DFT results

We ran DFT (PBEsol) on NbV2O6 [P42/mnm] and found that its volume is 10 Å³ per atom.